Computed values

MoRu5Co in P3m1, Cu at the Ru position (Cu_Ru) (site 4 of 10), dopant: Cu, 3.33%; HSE06 hybrid DFT; density of states within about 0.4 eV of the Fermi level: 0.682 states/eV per atom; largest spin moment on one atom: 2.273 μB
SrBeSbH in P3m1, neutral vacant Sr site (Va_Sr), 72-atom simulation cell; r2SCAN meta-GGA; mean outward shift of the defect site's first shell of neighbours: 0.040 Å; largest shift of a host atom: 0.103 Å